baddeleyite-type HfO2, interstitial Ni atom, net spin 1 μB at charge +3 and 0 μB at charge +2; HISS (remark: such values missed their lab check); emission FWHM at 0 K for electron capture in charge state +3: 0.52 eV
4H-SiC (P6_3mc), complex of Cl substituting for C and a C-on-Si antisite defect, on the hexagonal site of C and the quasi-cubic site of Si, net spin 0 μB at charge +1 and 1 μB at charge 0; DD-r2SCAN (remark: such values missed their lab check); FWHM at 0 K of the luminescence from hole capture by a centre of charge 0: 0.49 eV